{"compound": "clean Co(0001) compared with amorphous SiO2 with an OH density of 4.1 nm⁻²", "system": "initial uptake of tricarbonyl(trimethylenemethane)ruthenium after the inhibitor 3-hexyne (100 Pa; a full layer wherever it stays), partial pressure of the precursor: 10 Pa", "method": "transition-state theory on r2SCAN+rVV10 (no better than guessing on published processes)", "remark": "this method missed its lab check on sticking probabilities; first steps on ideal surfaces, not a film's selectivity; one patch of a glass that a learned potential made; the limits are for a further step that takes 1 s or no time; the reference surface relaxed to a lower form; the slab has a lower form; this approach missed its lab check on selectivity; uptake on Co(0001) is rough", "lower bound on log10(r_uptake on Co(0001) / r_uptake on SiO2) at 250 °C": -17.1, "lower bound on log10(r_uptake on Co(0001) / r_uptake on SiO2) at 350 °C": -14.5, "maximum log10 ratio of uptake rates, Co(0001) over SiO2, at 250 °C (upper bound)": -15.6, "maximum log10 ratio of uptake rates, Co(0001) over SiO2, at 350 °C (upper bound)": -11.2}